Crystal  Case  Theory  Remark  ¹⁷O NMR quadrupolar coupling parameter C_Q [MHz]
InGaZnO₄ (amorphous, low density, 5.53 g/cm³)  O atom (bonded to 1 In, 1 Ga and 1 Zn; to 1 In, 1 Ga and 2 Zn without the defect; 1.64 Å from the defect) at interstitial H (charge +1; as a hydroxyl; nearest metals Zn at 2.4 Å, Zn at 2.5 Å, Zn at 2.7 Å, In at 3.1 Å and Ga at 3.4 Å)  HSE06 on r2SCAN geometries  such values missed their lab check; a learned potential made the glass; includes a lasting rearrangement of the glass; the sign means little, as η is near 1  -3.09